DFT results

We ran r2SCAN+rVV10 on the etch step (*Ge)GeH2(OH) → *GeH + GeH(OH)(g) (GeH(OH) leaving) on H-terminated Ge(111) (one H per surface Ge atom) (simulation cell of 1.25 nm²) (remark: its k-points omit Γ, so the gap may be too wide) and found that its E_HOMO − E_vac of the slab before reaction is -4.89 eV, its pre-reaction lowest unoccupied energy level of the slab with respect to vacuum is -3.41 eV and its highest occupied orbital energy ε_HOMO of the slab relative to E_vac (post-step, any volatile product removed) is -4.69 eV. We ran r2SCAN+rVV10 on the reaction O-H* + ZnMe2 → O-ZnMe* + CH4 (first ligand exchange) on hydroxylated α-cristobalite SiO2(101) (single silanols, 4.9 OH/nm²) (in-plane supercell area of 1.63 nm²) and found that its highest occupied orbital energy E_HOMO of the reacted slab (vacuum level at zero, any gaseous product desorbed) is -7.23 eV, its E_LUMO of the reacted slab vs. vacuum (any gas-phase product removed) is -1.44 eV and its reaction-induced change in the cell's outward surface dipole, with any gaseous byproduct removed, relative to the surface before the step is 0.20 e Å. When the etch step (*Si)GeF3 + HF(g) → *SiH + GeF4(g) (HF breaking the last Ge-Si back bond; once the site has reacted with 2 HF) on dimerized Si0.5Ge0.5(100)-(2×1) with all dimer atoms singly capped by hydrogen (surface Ge with pre-reaction bonds to F of 1.73, 1.75 and 1.75 Å and to Si of 2.39 Å, of which the 2.39 Å one breaks, lateral cell area 1.22 nm²) is calculated with r2SCAN+rVV10 (remark: its k-points omit Γ, so the gap may be too wide; one random arrangement of the alloy), the E_HOMO − E_vac of the slab before reaction is -5.65 eV and the pre-reaction lowest unoccupied energy level of the slab with respect to vacuum is -3.84 eV. When the reaction Si-H* + ZrI4 → Si-ZrI3* + HI (ligand exchange on a hydrogen-ended surface) on dimerized silicon (100)-(2×1) with one Si–H bond per dimer atom (in-plane supercell area of 1.18 nm²) is calculated with r2SCAN+rVV10 (remark: its k-points omit Γ, so the gap may be too wide), the E_HOMO − E_vac of the slab before the reaction step is -5.26 eV, the lowest unoccupied energy level of the starting slab with respect to vacuum is -3.56 eV and the highest occupied orbital energy E_HOMO of the reacted slab (vacuum level at zero, any gaseous product desorbed) is -5.49 eV. When the reaction SiH(NMe2)3 → SiH(NMe2)2* + NMe2* (dissociative adsorption) on bare α-Al2O3(0001) (in-plane supercell area of 1.37 nm²) is calculated with r2SCAN+rVV10, the E_HOMO − E_vac of the slab before the reaction step is -6.70 eV, the lowest unoccupied energy level of the starting slab with respect to vacuum is -1.34 eV and the change in outward electric dipole moment per cell on forming the activated complex from the unreacted surface is 0.63 e Å. When the reaction AlMe3 → AlMe2* + Me* (dissociative adsorption) on bare GaN(10-10) (0.99 nm² cell) is calculated with r2SCAN+rVV10, the E_HOMO − E_vac of the slab before the reaction step is -5.87 eV, the lowest unoccupied energy level of the starting slab with respect to vacuum is -3.95 eV and the change in the cell's outward dipole with the products adsorbed, from the surface before the step is 0.07 e Å.